Computed values

[PBE] Σ = 5 (310) CSL boundary in Ag with B and Zr segregants: γGB = -0.451 J/m2, work of separation per unit area = 1.75 J/m2, expansion normal to the grain boundary = 1.08 Å
[PBEsol] TiC on nitride planes Al·Al·Al·Al·Al·Al·Al·Al·Al·Al·Al·Al·Al·Al on GaN at −2.2% strain, In in channel plane 2 (remark: planes in order from the GaN): two-dimensional carrier density n2D = 19.5 10¹²/cm², mean height of the potential barrier = 2.32 eV, buckling of the flattest nitride plane = 0.60 Å, depth of the two-dimensional electron gas = 3.62 Å, intersubband energy separation ΔE = 1.05 eV
[r²SCAN] 4H-SiC crystal grown in hydrogen (10^−1 bar, 2200 °C, anion share 1) with B incorporated at 10^19.1 cm⁻³ (remark: hydrogen from H2 or its compound with the anion, whichever gives it the lower chemical potential): log₁₀(p/cm⁻³) = 18.29, base-10 logarithm of the equilibrium solubility in cm⁻³ = 19.93, solute supersaturation Δμ = -0.627 eV
[PBE] (210) NaCl-type AsSn surface: work function = 4.38 eV